First-principles data

compound	symmetry	functional	DD-r²SCANH E$_g$(min. direct) − E$_g$(fundamental) [eV]
K2TiF6 (potassium titanium fluoride)	P-3m1	DD-r2SCANH	0.00
SnWO4	Pmmn	DD-r2SCANH with spin-orbit coupling	0.61
Sc2(CN2)3	R-3c	DD-r2SCANH	0.04